Compound & Symmetry & Case & Theory & Defect formation enthalpy ΔHf [eV] \\
\hline
rubidium potassium magnesium hydride RbKMgH4 & I4mm & point defect K_{i} (q = 0), 63-atom cell, from the pure elements & GGA-PBEsol & 2.73 \\